First-principles data

DFT-r2SCAN gives the (110) facet of Al2Ru3Si (Cmmm) a workfunction of 4.3 eV.
DFT-r2SCAN predicts that the (210) facet of AlFeCo2 (Fm-3m) has a workfunction of 4.3 eV.
DFT-r2SCAN gives the (101) facet of Al5Ni2Zr (I4/mmm) (treated as non-magnetic) a workfunction of 4.5 eV.
DFT-PBEsol gives the (10-12) facet of Sn3Ti10Sb3 (P-62m) a workfunction of 4.2 eV.
DFT-r2SCAN gives the (001) facet of AlFe2Y (Pmma) a workfunction of 3.5 eV.
DFT-r2SCAN predicts that the (110) facet of Pd2Ti (I4/mmm) has a workfunction of 4.4 eV.
DFT-r2SCAN predicts that the (110) facet of Heusler InNi2Mg (Fm-3m) (treated as non-magnetic) has a workfunction of 4.3 eV.
DFT-r2SCAN gives the (211) surface of Mn5Ge (P-1) a workfunction of 4.4 eV.
DFT-r2SCAN predicts that the (109) surface of Fe4Ni5 (I4/mmm) has a workfunction of 4.9 eV.
DFT-r2SCAN gives the (010) facet of PtCa3Sr (Cmmm) a workfunction of 2.6 eV.
DFT-r2SCAN predicts that the (100) facet of ZrGa2-type Al2Ti has a workfunction of 4.2 eV.
DFT-r2SCAN predicts that the (100) facet of C15b Ni4MgLa has a workfunction of 3.8 eV.
DFT-r2SCAN predicts that the (112) facet of Ca5Sb3O (I4/mcm) has a workfunction of 2.9 eV.
DFT-r2SCAN gives the (110) facet of Ga2V3N (P4132) a workfunction of 4.4 eV.
DFT-r2SCAN gives the (110) surface of Ba3Nb5O15 (P4/mbm) a workfunction of 2.4 eV.
DFT-r2SCAN gives the (0001) facet of Ni3Y (R-3m) a workfunction of 3.1 eV.
DFT-r2SCAN predicts that the (221) surface of HfZn (Pm-3m) has a workfunction of 4.0 eV.
DFT-r2SCAN predicts that the (201) surface of Th2Ni2Pd (P4/mbm) (no spin) has a workfunction of 3.1 eV.
DFT-r2SCAN predicts that the (011) facet of Pd3Mn2 (Cmmm) has a workfunction of 4.2 eV.
DFT-r2SCAN predicts that the (105) facet of Os4TaTi5 (P4/mmm) has a workfunction of 4.7 eV.
DFT-r2SCAN predicts that the (123) facet of AlMo5V6 (Immm) has a workfunction of 4.7 eV.
DFT-r2SCAN gives the (131) facet of NiHo6Se5 (C2/m) (treated as non-magnetic) a workfunction of 3.0 eV.
DFT-r2SCAN predicts that the (102) facet of Pd2ScSi2 (I4/mmm) has a workfunction of 4.2 eV.
DFT-r2SCAN gives the (20-1) surface of Y2GaSn (P21/m) a workfunction of 3.4 eV.